PET-MAD-S 1.6 (machine-learned potential) predicts that rock-salt NaBr (Fm-3m) (-1.5% biaxial strain in the (110) plane, other dimensions held) has an E_strained − E_unstrained of 2.046 meV per atom and a ⟨σ∥⟩ (tension positive) of -0.852 GPa.
DFT-PBE predicts that NaYSe2 (R-3m) (-2.4% (0001) biaxial strain) has an E_strained − E_unstrained of 9.600 meV per atom and a ⟨σ∥⟩ (tension positive) of -2.524 GPa.
MACE-MPA-0 (machine-learned potential) gives ordered Si0.5Ge0.5 (P-3m1) (uniaxial strain ∥ [0001]: +2.4%) an E_strained − E_unstrained of 6.712 meV per atom and a uniaxial normal stress (compression negative) of 4.025 GPa.
EAM (force field) gives D022 TiAl3 (uniaxial strain ∥ [110]: -1%) (remark: doubtful: it relaxed to a cell whose proportions differ from the given one's by over 8%) an E_strained − E_unstrained of 0.819 meV per atom and a uniaxial normal stress (compression negative) of -1.607 GPa.
PBE+rVV10L predicts that rock-salt CaTe (Fm-3m) (-1% (111) biaxial strain) has an E_strained − E_unstrained of 1.380 meV per atom and a ⟨σ∥⟩ (tension positive) of -0.698 GPa.
r2SCAN+rVV10 predicts that C (R-3m) (-3% (0001) biaxial strain, out-of-plane dimension fixed) has an E_strained − E_unstrained of 68.96 meV per atom and a ⟨σ∥⟩ (tension positive) of -43.52 GPa.
CHGNet 0.3.0 (machine-learned potential) predicts that GaAl2N3 (I4/mmm) (-2.25% (100) biaxial strain, out-of-plane dimension fixed) has an E_strained − E_unstrained of 16.07 meV per atom and a ⟨σ∥⟩ (tension positive) of -12.76 GPa.
optB88-vdW gives delafossite CuRhO2 (R-3m) (+1.6% (0001) biaxial strain, out-of-plane dimension fixed) an E_strained − E_unstrained of 5.867 meV per atom and a ⟨σ∥⟩ (tension positive) of 4.682 GPa.